Task: estimate the r²SCAN+rVV10 result for the band of the antisymmetric Si-Cl stretch of Cl bonded to Si (one mode per cell) at the reacting site after the step SiH2Cl2(g) → SiHCl2* + H* (at the two atoms of one dimer (bare Ge and bare Ge)) on adsorbate-free Si(001)-(2x1) (cell area 2.4 nm²) (remark: the product may have lower forms).
Answer: mean bond distance of the stretching bonds 2.049 Å, Cartesian spring constant between the bonded atoms along the internuclear axis 14.9 eV/Å² and contribution of the assigned motion to the band 71 %

Q: What does optB88-vdW//rev-vdW-DF2 give for the reaction of adsorbed NH$_3$ with adsorbed F to form adsorbed NH$_2$ and adsorbed HF on the (110) surface of CsCl-structured RuSi terminated by both Ru and Si (remark: not checked against measurements)?
A: The reaction energy at infinite separation of the adsorbed species is 1.41 eV.

Task: estimate the rev-vdW-DF2 result for Hf(CH3)Cp adsorbed on Si-terminated HfSi(210) (axes b < c < a).
Answer: shortest Hf–Si bond length between adsorbate and surface 2.57 Å, minimum Hf(ads)-Hf(surf) bond distance 3.07 Å, shortest C–Hf bond length between adsorbate and surface 2.50 Å, shortest H–Hf bond length between adsorbate and surface 2.25 Å, longest Hf–C bond in the adsorbed species 2.52 Å and max. C-C bond length (adsorbate) 1.43 Å

Task: estimate the r²SCAN-D4//ωB97X-D3(BJ) result for the gas-phase dissociation Zr(CH2Ph)Cl3 → Zr(CH2Ph)Cl2 + Cl (remark: not checked against measurements).
Answer: bond dissociation energy at 0 K 4.75 eV

Q: What does HSE give for an O vacancy near the Si$_4$O$_5$N$_2$-on-Si(001) interface after H addition to the defect (depth in a-Si$_4$O$_5$N$_2$ = 0.3 Å, relative to interface 1) (remark: one site in one model; shallow levels aren't counted; its depth differs with its charge)?
A: The equilibrium charge state at E$_F$ = E$_{VBM}$ of Si is 1 e and the equilibrium charge state at E$_F$ = E$_C$ in Si is -1 e.

Q: What does ωB97M-V//ωB97X-D3(BJ) give for gaseous IrO(acac)(CO) (acac: acetylacetonate) (remark: the singlet is spin-contaminated, so the true gap may be twice this; strong spin-orbit coupling is left out)?
A: The relative energy of the singlet (triplet taken as zero) is 27.9 kJ mol⁻¹.

Task: estimate the DD-RSH-CAM result for a substitutional Se impurity at the Te site (SeTe) in 2H-MoTe$_2$ [P6$_3$/mmc].
Answer: only stable charge state 0.00 e

Q: What does B2GP-PLYP-D3(BJ)//ωB97X-D3(BJ) give for the dissociation of an isolated SnH$_2$(NH$_2$)$_2$ molecule into SnH(NH$_2$)$_2$ and H⁻ upon capture of a free electron (remark: not checked against measurements)?
A: The thermodynamic threshold (T = 0 K) is 2.45 eV.